DFT results

crystal, space group, case, theory, remark, result
YSbSe3, P21/m, "N_Se, 2e site (0.1, 0.25, 0.66)", r2SCAN+rVV10 with HSE06 band edges, -, transition level above valence band (0/-1) 0.04 eV; transition level below conduction band (0/-1) 1.30 eV
alpha-B6O, -, F_O, HSE06, -, transition level above valence band (+1/0) 2.50 eV; transition level below conduction band (+1/0) 0.31 eV; transition level above valence band (0/-1) 2.64 eV; transition level below conduction band (0/-1) 0.17 eV
Ba2YGaTe5, Cmc21, "V_Te, 4a (0, 0.5, 0.92)", DD-RSH-CAM, further charges may be stable, transition level above valence band (+2/0) 0.59 eV; transition level below conduction band (+2/0) 0.76 eV
CaBi2O4, C2/c, "V_O, on the 8f position with (x, y, z) = (0.1, 0.06, 0.28)", r2SCAN with HSE06 band edges, further charges may be stable, transition level above valence band (+2/+1) 2.36 eV; transition level below conduction band (+2/+1) 1.31 eV; transition level above valence band (+1/0) 2.45 eV; transition level below conduction band (+1/0) 1.22 eV
Zn5Se4S, R3m, "Se_Zn, 3a (0, 0, 0.6)", r2SCAN with HSE06 band edges, -, transition level above valence band (+2/+1) 0.20 eV; transition level below conduction band (+2/+1) 2.25 eV; transition level above valence band (+1/0) 0.60 eV; transition level below conduction band (+1/0) 1.85 eV; transition level above valence band (0/-2) 1.79 eV; transition level below conduction band (0/-2) 0.66 eV
B6P, R-3m, S_P, r2SCAN with HSE06 band edges, -, transition level above valence band (+1/0) 1.74 eV; transition level below conduction band (+1/0) 1.48 eV; transition level above valence band (0/-1) 2.92 eV; transition level below conduction band (0/-1) 0.29 eV
half-Heusler ZrRhSb, -, V_Sb, r2SCAN with HSE06 band edges, -, transition level above valence band (+1/0) 0.65 eV; transition level below conduction band (+1/0) 0.89 eV; transition level above valence band (0/-1) 0.81 eV; transition level below conduction band (0/-1) 0.73 eV; transition level above valence band (-1/-2) 0.97 eV; transition level below conduction band (-1/-2) 0.57 eV
beta-Si3N4, P63/m, P on Si's site next to P on Si's site, HSE06, some electrons of P_Si–P_Si(-4) may be the host's own; P_Si–P_Si(-4) may not be converged; P_Si–P_Si(-6) may not be converged; some electrons of P_Si–P_Si(-6) may be the host's own, transition level above valence band (-4/-6) 5.64 eV; transition level below conduction band (-4/-6) 0.14 eV